DFT results

When a-Se₆₅Te₂₈As₇ is calculated with r2SCAN+rVV10, the energy of formation is 0.067 eV atom⁻¹.